rhombohedral PbZrO3 in R-3c, no. 167 by SCAN -> strong-absorption edge at α = 10 × 10⁴ cm⁻¹ 3.537 eV, R(589 nm) 19.48 %, refractive index at 589 nm 2.580, extinction coefficient at 589 nm 0.000, refractive index at 193 nm 2.474, extinction coefficient at 193 nm 1.887; vs experiment: PbZrO3 (Pbam): refractive index = 2.16 (at 589 nm, least principal value)
tetragonal CsRbCa2As2 in P4mm, no. 99 by r²SCAN-L -> strong-absorption edge at α = 10 × 10⁴ cm⁻¹ 2.367 eV, R(589 nm) 26.77 %, refractive index at 589 nm 3.131, extinction coefficient at 589 nm 0.188, refractive index at 193 nm 0.998, extinction coefficient at 193 nm 1.194
orthorhombic Ca2Pb4Te3Se3 in Pmmm, no. 47 by r²SCAN-L -> strong-absorption edge at α = 10 × 10⁴ cm⁻¹ 1.943 eV, R(589 nm) 45.68 %, refractive index at 589 nm 5.001, extinction coefficient at 589 nm 0.903, refractive index at 193 nm 0.851, extinction coefficient at 193 nm 1.671
triclinic Fe2SiGe7As3P5 in P1, no. 1 by PBEsol -> strong-absorption edge at α = 10 × 10⁴ cm⁻¹ 1.422 eV, R(589 nm) 51.61 %, refractive index at 589 nm 5.467, extinction coefficient at 589 nm 1.835, refractive index at 193 nm 1.099, extinction coefficient at 193 nm 2.856
LaYSc2O8 in Cm by r²SCAN-L -> strong-absorption edge at α = 10 × 10⁴ cm⁻¹ 4.054 eV, R(589 nm) 14.57 %, refractive index at 589 nm 2.235, extinction coefficient at 589 nm 0.000, refractive index at 193 nm 2.492, extinction coefficient at 193 nm 1.221
rhombohedral Ba3SiS4O in R3m, no. 160 by DD-r²SCANH -> strong-absorption edge at α = 10 × 10⁴ cm⁻¹ 5.133 eV, R(589 nm) 11.47 %, refractive index at 589 nm 2.025, extinction coefficient at 589 nm 0.000, refractive index at 193 nm 2.556, extinction coefficient at 193 nm 0.678
SnSi in P21 by optB88-vdW -> strong-absorption edge at α = 10 × 10⁴ cm⁻¹ 0.916 eV, R(589 nm) 64.56 %, refractive index at 589 nm 5.084, extinction coefficient at 589 nm 4.513, refractive index at 193 nm 0.587, extinction coefficient at 193 nm 2.261
GaAl3P4 in Pmm2, neutral Al-on-Ga antisite, under -0.75% of biaxial strain in the (100) plane ({110} on the underlying cubic axes), 32-atom cell by EV93 -> strong-absorption edge at α = 10 × 10⁴ cm⁻¹ 3.580 eV, R(589 nm) 26.08 %, refractive index at 589 nm 3.088, extinction coefficient at 589 nm 0.001, refractive index at 193 nm 1.283, extinction coefficient at 193 nm 3.214
monoclinic BiSb3O2S4 in Cm, no. 8 by r2SCAN -> strong-absorption edge at α = 10 × 10⁴ cm⁻¹ 2.086 eV, R(589 nm) 36.85 %, refractive index at 589 nm 4.026, extinction coefficient at 589 nm 0.490, refractive index at 193 nm 1.333, extinction coefficient at 193 nm 2.002
ScIn3Cr2O12 in Amm2 by evGW0@PBEsol -> strong-absorption edge at α = 10 × 10⁴ cm⁻¹ 4.758 eV, R(589 nm) 13.52 %, refractive index at 589 nm 2.163, extinction coefficient at 589 nm 0.000, refractive index at 193 nm 2.391, extinction coefficient at 193 nm 0.900
Ga4TeSeS2 in Cm by PBE0 -> strong-absorption edge at α = 10 × 10⁴ cm⁻¹ 3.944 eV, R(589 nm) 21.35 %, refractive index at 589 nm 2.718, extinction coefficient at 589 nm 0.000, refractive index at 193 nm 2.640, extinction coefficient at 193 nm 2.424
monoclinic Cs2Sr4BiSbO10 in C2/m, no. 12 by evGW0@r²SCAN -> strong-absorption edge at α = 10 × 10⁴ cm⁻¹ 4.766 eV, R(589 nm) 9.088 %, refractive index at 589 nm 1.863, extinction coefficient at 589 nm 0.000, refractive index at 193 nm 2.074, extinction coefficient at 193 nm 0.083
tetragonal PbTiO3 in P4mm by PBEsol (remark: doubtful: it relaxed to a cell whose proportions differ from the given one's by over 8%) -> strong-absorption edge at α = 10 × 10⁴ cm⁻¹ 3.063 eV, R(589 nm) 25.04 %, refractive index at 589 nm 3.003, extinction coefficient at 589 nm 0.001, refractive index at 193 nm 2.537, extinction coefficient at 193 nm 2.048; vs experiment: refractive index = 2.75 (tetragonal, at 589 nm)
monoclinic Ca4GeTe2S3 in C2, no. 5 by r2SCAN -> strong-absorption edge at α = 10 × 10⁴ cm⁻¹ 2.940 eV, R(589 nm) 23.60 %, refractive index at 589 nm 2.890, extinction coefficient at 589 nm 0.000, refractive index at 193 nm 1.827, extinction coefficient at 193 nm 1.763
wurtzite BeSe in P63mc by r2SCAN -> strong-absorption edge at α = 10 × 10⁴ cm⁻¹ 5.191 eV, R(589 nm) 18.15 %, refractive index at 589 nm 2.485, extinction coefficient at 589 nm 0.000, refractive index at 193 nm 4.127, extinction coefficient at 193 nm 2.557
tetragonal Ba3PdO4 in I4/mmm, no. 139 by HSE06 -> strong-absorption edge at α = 10 × 10⁴ cm⁻¹ 4.509 eV, R(589 nm) 13.77 %, refractive index at 589 nm 2.180, extinction coefficient at 589 nm 0.000, refractive index at 193 nm 2.115, extinction coefficient at 193 nm 1.044
tetragonal Cu2CdGeS4 in I-42m, no. 121 by LDA -> strong-absorption edge at α = 10 × 10⁴ cm⁻¹ 1.575 eV, R(589 nm) 28.24 %, refractive index at 589 nm 2.956, extinction coefficient at 589 nm 0.909, refractive index at 193 nm 2.339, extinction coefficient at 193 nm 1.795
LiTiIrSn in F-43m by HSE06 -> strong-absorption edge at α = 10 × 10⁴ cm⁻¹ 2.220 eV, R(589 nm) 44.81 %, refractive index at 589 nm 5.048, extinction coefficient at 589 nm 0.075, refractive index at 193 nm 2.510, extinction coefficient at 193 nm 2.303
Ir2BiSbSe2 in P21 by PBEsol -> strong-absorption edge at α = 10 × 10⁴ cm⁻¹ 1.401 eV, R(589 nm) 52.56 %, refractive index at 589 nm 4.952, extinction coefficient at 589 nm 2.515, refractive index at 193 nm 1.530, extinction coefficient at 193 nm 2.444
orthorhombic Li2GeS3 in Imm2, no. 44 by DD-RSH-CAM -> strong-absorption edge at α = 10 × 10⁴ cm⁻¹ 4.956 eV, R(589 nm) 14.18 %, refractive index at 589 nm 2.208, extinction coefficient at 589 nm 0.000, refractive index at 193 nm 2.867, extinction coefficient at 193 nm 1.072
monoclinic Y3BiMo4N12 in C2, no. 5 by r2SCAN -> strong-absorption edge at α = 10 × 10⁴ cm⁻¹ 2.083 eV, R(589 nm) 34.71 %, refractive index at 589 nm 3.792, extinction coefficient at 589 nm 0.520, refractive index at 193 nm 2.174, extinction coefficient at 193 nm 1.808
tetragonal SiS2 in I-42d, no. 122 by LAK -> strong-absorption edge at α = 10 × 10⁴ cm⁻¹ 4.568 eV, R(589 nm) 16.28 %, refractive index at 589 nm 2.353, extinction coefficient at 589 nm 0.000, refractive index at 193 nm 2.920, extinction coefficient at 193 nm 1.822
cubic PtSbAs in P213, no. 198 by r2SCAN -> strong-absorption edge at α = 10 × 10⁴ cm⁻¹ 0.987 eV, R(589 nm) 53.18 %, refractive index at 589 nm 5.209, extinction coefficient at 589 nm 2.440, refractive index at 193 nm 1.528, extinction coefficient at 193 nm 2.308
triclinic AgLiCdSiSeS3 in P1, no. 1 by GW (G0W0@r²SCAN) -> strong-absorption edge at α = 10 × 10⁴ cm⁻¹ 4.056 eV, R(589 nm) 16.21 %, refractive index at 589 nm 2.348, extinction coefficient at 589 nm 0.000, refractive index at 193 nm 2.485, extinction coefficient at 193 nm 1.329
monoclinic Ag4SiGeS6 in Cm, no. 8 by HSE06 -> strong-absorption edge at α = 10 × 10⁴ cm⁻¹ 3.006 eV, R(589 nm) 19.01 %, refractive index at 589 nm 2.546, extinction coefficient at 589 nm 0.000, refractive index at 193 nm 2.421, extinction coefficient at 193 nm 1.364
monoclinic H2NiSeO5 in C2/c, no. 15, neutral missing H atom (V(H)), 36-atom cell by r2SCAN -> strong-absorption edge at α = 10 × 10⁴ cm⁻¹ 4.044 eV, R(589 nm) 9.993 %, refractive index at 589 nm 1.910, extinction coefficient at 589 nm 0.144, refractive index at 193 nm 1.710, extinction coefficient at 193 nm 0.575
monoclinic Cd2Ta2O7 in C2/m, no. 12 by PBEsol -> strong-absorption edge at α = 10 × 10⁴ cm⁻¹ 3.944 eV, R(589 nm) 13.23 %, refractive index at 589 nm 2.143, extinction coefficient at 589 nm 0.000, refractive index at 193 nm 2.245, extinction coefficient at 193 nm 0.972
kononovite (NaMgSO4F) by N12 -> strong-absorption edge at α = 10 × 10⁴ cm⁻¹ 8.181 eV, R(589 nm) 4.768 %, refractive index at 589 nm 1.559, extinction coefficient at 589 nm 0.000, refractive index at 193 nm 1.724, extinction coefficient at 193 nm 0.000
monoclinic Cu2ZnGa2Se3S2 in Cm, no. 8 by r2SCAN -> strong-absorption edge at α = 10 × 10⁴ cm⁻¹ 2.219 eV, R(589 nm) 26.59 %, refractive index at 589 nm 3.058, extinction coefficient at 589 nm 0.439, refractive index at 193 nm 2.439, extinction coefficient at 193 nm 2.040
monoclinic Ag2Zn2TeO6 in C2/m, no. 12 by HSE06 -> strong-absorption edge at α = 10 × 10⁴ cm⁻¹ 4.729 eV, R(589 nm) 10.77 %, refractive index at 589 nm 1.977, extinction coefficient at 589 nm 0.000, refractive index at 193 nm 2.279, extinction coefficient at 193 nm 0.959
orthorhombic ZnAg2SiS4 in Fmm2, no. 42 by B1WC -> strong-absorption edge at α = 10 × 10⁴ cm⁻¹ 3.870 eV, R(589 nm) 18.65 %, refractive index at 589 nm 2.520, extinction coefficient at 589 nm 0.001, refractive index at 193 nm 2.544, extinction coefficient at 193 nm 1.461
rhombohedral Ba2RaAl3Si3H3 in R3, no. 146 by HLE17 -> strong-absorption edge at α = 10 × 10⁴ cm⁻¹ 1.875 eV, R(589 nm) 40.76 %, refractive index at 589 nm 4.282, extinction coefficient at 589 nm 1.008, refractive index at 193 nm 0.907, extinction coefficient at 193 nm 1.677